Computed values

bare (110) face of GaAs, F atom (bonded to W; one of 6 alike) of intact adsorbed WF6, adsorbed at a surface density of 0.74 × 10¹⁴ per cm²; r2SCAN+rVV10; bond length F-W 1.94 Å; height above the adsorbate-free surface's top heavy atom 0.8 Å
3-atom Sb nanocluster on the hydroxylated α-Al2O3(0001) surface carrying 15.3 bridging OH per nm², most stable structure that is 3D or stands on the surface; r2SCAN+rVV10; shortest Sb-Sb distance within the cluster 2.71 Å; shortest distance to a surface H atom 2.92 Å; net Bader charge on the cluster 0.05 e; net Hirshfeld spin moment on the cluster 0.9 μB; adhesion energy against the free cluster frozen in this shape (positive if bound) 0.46 eV
anatase titania, Cu substitutional on Ti (Cu_Ti), spin state with total moment 4 μB for defect charge +1 and 3 μB for defect charge 0; DFT-r2SCAN (remark: the same atoms are lower as another defect; from an extrapolated curve; such barriers missed their lab check, and real ones can be far lower); classical capture barrier from the configuration-coordinate curves (electron capture at charge +1) 0.93 eV; Marcus capture barrier (electron capture at charge +1) 0.87 eV
amorphous In-Zn oxide (In:Zn = 2:1), O atom (bonded to 4 Zn at 1.89 to 2.03 Å), defect-free, quenched sample 6; HSE06 on r2SCAN geometries (remark: such values missed their lab check; a learned potential made the glass); quadrupole coupling C_Q of ¹⁷O 3.36 MHz
the reaction IrCp(CO)2* → Ir(CO)2* + (Cp)* on Ir(211) precovered with 7.7 CO per nm², 1.82 nm² cell; r2SCAN+rVV10//rev-vdW-DF2 (remark: the same calculation in rev-vdW-DF2 missed its lab check on clean surfaces' barriers; the saddle has no imaginary mode on a rigid slab); energy of the transition state relative to the gas-phase reactant -3.56 eV
NH2/NH-terminated β-Si3N4(0001) (6.0 and 6.0 nm⁻², respectively), reaction N-Ta(NH2)(NMe2)3* + NH3 → N-Ta(NH2)2(NMe2)2* + HNMe2 (co-reactant's ligand exchange; following N-H* + Ta(NMe2)5 → N-Ta(NMe2)4* + HNMe2 and then N-Ta(NMe2)4* + NH3 → N-Ta(NH2)(NMe2)3* + HNMe2; the grafted Ta is bonded to one NH of the surface), periodic cell with a 1.50 nm² cross section; transition-state theory on HSE06-D3(BJ)//r2SCAN+rVV10 (remark: r2SCAN+rVV10 missed its lab check on barriers); log10 of the rate constant of crossing the barrier in s⁻¹ (from the adsorbed state, 300 °C) 6.6; log10 of the rate constant of crossing the barrier in s⁻¹ (from the adsorbed state, 400 °C) 7.6
orthorhombic HfO2 (hafnium dioxide) in Pca2_1, Mg–Si defect pair (Mg_Hf–Si_Hf), charge -3, spin 1/2, about C1 symmetry, nucleus: O with 3 Hf at 2.04 to 2.14 Å, 2.82 Å from the atom with the most spin; DFT-HSE06 (remark: the electron may be partly the host's own); net p spin on the atom (in its PAW sphere) 0.013 electrons
first intermediate in the aqueous cleavage of the Si-O bond of Si(OH)3-OB(OH)2 (a cluster model of borosilicate glass) by HF with H3PO4, 3 further explicit waters, etchant at 1 mol/L, its parts already together, associative path; at this point: adduct; ωB97M-V/SMD//B3LYP-D4; Si-O Wiberg bond order (bond to the leaving group) 0.67; intrinsic atomic orbital charge on the central Si 1.94 e; intrinsic atomic orbital charge on the leaving O -0.88 e; Si-F Wiberg bond order (new bond) 0.51